Computed values

As dangling bond backed by one As atom, one Ga atom and one In atom near the Al2O3 interface with the As-terminated (001) face of In0.5Ga0.5As, d = 0.9 Å into In0.5Ga0.5As, interface 1: upper As-term. In0.5Ga0.5As(001)/Al2O3 | HSE06 hybrid DFT (remark: one site in one model; the carrier is trapped on other atoms nearby; this method failed its lab check on Si and SiC) | thermodynamic charge transition level ε(0/-1) referenced to the In0.5Ga0.5As valence band maximum 0.14 eV